formula  symmetry  case  functional  remark  result
Sr2CrNbO6  C2/m, #12  uniaxial ε_[010] = +3%, ε⊥ = 0  HSE06  not the ground state  average nearest-neighbour interatomic distance 2.108 Å; shortest bond length from Sr to its first coordination sphere 2.623 Å; maximum first-shell bond length around strontium 2.952 Å
LaYCuGe  Amm2, #38  -  GGA-PBEsol  doubtful  average nearest-neighbour interatomic distance 2.791 Å; Cu-site bond length averaged over the 3 nearest neighbours 2.712 Å